diamond-cubic Ge in Fd-3m, Y on Ge's site, at the measured lattice, charge 0, spin 1/2, about C3v symmetry, nucleus: Ge with 4 Ge at 2.45 to 2.48 Å, 4.35 Å from the atom with the most spin, mean of 3 alike; HSE06 (remark: this charge is never the stable one; probably depends on the cell's size; sensitive to the k-mesh; the isotropic part lacks core polarization); ⁷³Ge Fermi contact hyperfine interaction -6.33 MHz; anisotropic ⁷³Ge hyperfine coupling constant b (A∥ = a + 2b) -1.62 MHz